DFT results

According to r2SCAN+rVV10, wz-GaN:Mg,Ge with 8.33% Mg and 8.33% Ge as percentages of all cation sites (cell and ions relaxed to zero stress, single Ga40Mg4Ge4N48 SQS cell) has a mean bond length of Mg of 2.035 Å.